BaSrHgSn (F$\bar{4}$3m) by phonons at Γ and the response to a field (r2SCAN) -> low-frequency dielectric constant used as input to AMSET 63.5, effective polar-optical-phonon (POP) energy 11 meV
HfSnTe3 (Fddd), temperature: 600, bands: hse06, carriers: holes, doping: 19 by phonons at Γ and the response to a field (r2SCAN) -> low-frequency dielectric constant used as input to AMSET 29.8, effective polar-optical-phonon (POP) energy 16 meV
TiRuTe (F-43m), temperature: 300, bands: hse06, carriers: holes, doping: 19 by phonons at Γ and the response to a field (r2SCAN) -> low-frequency dielectric constant used as input to AMSET 29.3, effective polar-optical-phonon (POP) energy 37 meV
SnGeS2 (P21/c), temperature: 600, carriers: electrons, doping: 19 by phonons at Γ and the response to a field (r2SCAN+rVV10) -> low-frequency dielectric constant used as input to AMSET 24.9, effective polar-optical-phonon (POP) energy 30 meV
AgAu$_{2}$Ge$_{2}$Si$_{3}$P$_{6}$ (I$\bar{4}$2m), temperature: 900, bands: hse06, carriers: holes, doping: 19 by phonons at Γ and the response to a field (r2SCAN) -> low-frequency dielectric constant used as input to AMSET 22.2, effective polar-optical-phonon (POP) energy 12 meV
BiSbSe$_{3}$S (Cm), temperature: 600, bands: hse06, carriers: electrons, doping: 19 by phonons at Γ and the response to a field (r2SCAN+rVV10) -> low-frequency dielectric constant used as input to AMSET 68.2, effective polar-optical-phonon (POP) energy 18 meV
LuCuZnAs2 (P3m1), temperature: 900, bands: hse06, carriers: electrons, doping: 19 by phonons at Γ and the response to a field (r2SCAN) -> low-frequency dielectric constant used as input to AMSET 26.8, effective polar-optical-phonon (POP) energy 24 meV
calcium antimonide (Ca$_{3}$Sb$_{2}$) (P$\bar{3}$m1), temperature: 900, bands: hse06, carriers: holes, doping: 19 by phonons at Γ and the response to a field (r2SCAN) -> low-frequency dielectric constant used as input to AMSET 14.6, effective polar-optical-phonon (POP) energy 23 meV
monoclinic copper germanium sulfide by phonons at Γ and the response to a field (r2SCAN) -> low-frequency dielectric constant used as input to AMSET 13.9, effective polar-optical-phonon (POP) energy 37 meV
palladium disulfide (PdS$_{2}$) (C2/c), temperature: 600, bands: hse06, carriers: electrons, doping: 19 by phonons at Γ and the response to a field (r2SCAN+rVV10) -> low-frequency dielectric constant used as input to AMSET 18.7, effective polar-optical-phonon (POP) energy 22 meV
Na$_{2}$AuAs (Cmcm), temperature: 600, bands: hse06, carriers: electrons, doping: 19 by phonons at Γ and the response to a field (r2SCAN+rVV10) -> low-frequency dielectric constant used as input to AMSET 20.8, effective polar-optical-phonon (POP) energy 21 meV
MgCdSb4 (C2221) by phonons at Γ and the response to a field (r2SCAN+rVV10) -> low-frequency dielectric constant used as input to AMSET 22.3, effective polar-optical-phonon (POP) energy 16 meV